ωB97X-D3(BJ) predicts that gaseous IrCl2⁺ (quintet, cation of: iridium dichloride) has a zero-point energy of 0.062 eV.
ωB97X-D3(BJ) predicts that gaseous SiCl(NH3)⁺ (singlet, cation of: amminechlorosilicon) has a zero-point energy of 1.113 eV, a lowest harmonic vibrational frequency of 101 cm-1 and a highest ν_harm of 3530 cm-1.
ωB97X-D3(BJ) predicts that gaseous ClO⁺ (triplet, cation of: chlorine monoxide) has a zero-point energy of 0.072 eV and a harmonic frequency of 1160 cm-1.
ωB97X-D3(BJ) gives gaseous RuS3⁺ (doublet, rearranged, cation of: ruthenium trisulfide) a zero-point energy of 0.137 eV.
ωB97X-D3(BJ) gives gaseous Ga(SH)⁺ (doublet, cation of: (sulfanyl)gallium) a zero-point energy of 0.227 eV.
ωB97X-D3(BJ) predicts that gaseous InCp (name: (cyclopentadienyl)indium) has a zero-point energy of 2.267 eV.
ωB97X-D3(BJ) gives gaseous Ru(O2CH)3⁻ (singlet, anion of: tris(formato)ruthenium) a zero-point energy of 1.963 eV.
ωB97X-D3(BJ) gives gaseous In(MeCp)Me2 (name: dimethyl(methylcyclopentadienyl)indium) a zero-point energy of 4.961 eV.
ωB97X-D3(BJ) gives gaseous Ir(CO)(PMe3)⁻ (singlet, anion of: carbonyl(trimethylphosphine)iridium) a zero-point energy of 3.325 eV.
ωB97X-D3(BJ) gives gaseous MoCl2(NCMe)⁺ (quartet, rearranged, cation of: (acetonitrile)dichloromolybdenum) a zero-point energy of 1.350 eV.
ωB97X-D3(BJ) predicts that gaseous InMe2(nBu) (name: butyldimethylindium) has a zero-point energy of 5.249 eV.
ωB97X-D3(BJ) predicts that gaseous TaMe5 (name: pentamethyltantalum) has a zero-point energy of 4.782 eV.
ωB97X-D3(BJ) predicts that gaseous SnHF2⁺ (singlet, cation of: difluorohydridotin) has a zero-point energy of 0.287 eV.
ωB97X-D3(BJ) predicts that gaseous BEtCl2 (name: dichloro(ethyl)borane) has a zero-point energy of 1.973 eV.
ωB97X-D3(BJ) predicts that gaseous Al(OH)3 (name: trihydroxoaluminium) has a zero-point energy of 1.130 eV, a lowest harmonic vibrational frequency of 224 cm-1 and a highest ν_harm of 3966 cm-1.
ωB97X-D3(BJ) gives gaseous ZrF3⁻ (singlet, anion of: zirconium trifluoride) a zero-point energy of 0.131 eV.
ωB97X-D3(BJ) predicts that gaseous TiCpBr⁺ (doublet, cation of: bromo(cyclopentadienyl)titanium) has a zero-point energy of 2.329 eV.
ωB97X-D3(BJ) predicts that gaseous GaCl2(NHtBu)⁺ (doublet, cation of: (tert-butylamido)dichlorogallium) (remark: the ion is at best metastable) has a zero-point energy of 3.817 eV.
ωB97X-D3(BJ) predicts that gaseous TiCl2(OH)2⁻ (doublet, anion of: dichlorodihydroxotitanium) has a zero-point energy of 0.752 eV, a lowest harmonic vibrational frequency of 87 cm-1 and a highest ν_harm of 3907 cm-1.
ωB97X-D3(BJ) gives gaseous OF2⁻ (doublet, much stretched, anion of: oxygen difluoride) a zero-point energy of 0.089 eV.
ωB97X-D3(BJ) gives gaseous RuCl2(CO)3⁻ (doublet, anion of: tricarbonyldichlororuthenium) a zero-point energy of 0.729 eV.
ωB97X-D3(BJ) predicts that gaseous SiMe2(NHSiMe3)⁻ (singlet, anion of: dimethyl(trimethylsilylamido)silicon) has a zero-point energy of 5.418 eV.
ωB97X-D3(BJ) predicts that gaseous nBuOH (name: 1-butanol) has a zero-point energy of 3.759 eV.
ωB97X-D3(BJ) predicts that gaseous SbBr2(NH2) (name: amidodibromoantimony) has a zero-point energy of 0.742 eV, a lowest harmonic vibrational frequency of 81 cm-1 and a highest ν_harm of 3652 cm-1.
ωB97X-D3(BJ) predicts that gaseous HBr (name: hydrogen bromide) has a zero-point energy of 0.168 eV and a harmonic frequency of 2706 cm-1.
ωB97X-D3(BJ) gives gaseous PH(OMe)⁺ (singlet, cation of: hydrido(methoxo)phosphorus) a zero-point energy of 1.406 eV, a lowest harmonic vibrational frequency of 163 cm-1 and a highest ν_harm of 3227 cm-1.
ωB97X-D3(BJ) predicts that gaseous TaFCl (name: chlorofluorotantalum) (remark: a ground state's spin is unsure) has a zero-point energy of 0.066 eV.
ωB97X-D3(BJ) gives gaseous Ir(C5Me5)(cod) (name: (1,5-cyclooctadiene)(pentamethylcyclopentadienyl)iridium) a zero-point energy of 11.142 eV.
ωB97X-D3(BJ) predicts that gaseous ZrCl4(C2H4)⁻ (doublet, anion of: tetrachloro(ethylene)zirconium) has a zero-point energy of 1.553 eV.
ωB97X-D3(BJ) gives gaseous OsMe4⁻ (doublet, anion of: tetramethylosmium) a zero-point energy of 3.793 eV.
ωB97X-D3(BJ) predicts that gaseous WO2I2 (name: diiododioxotungsten) has a zero-point energy of 0.221 eV, a lowest harmonic vibrational frequency of 60 cm-1 and a highest ν_harm of 1086 cm-1.
ωB97X-D3(BJ) gives gaseous OsCp2 (name: bis(cyclopentadienyl)osmium) a zero-point energy of 4.664 eV.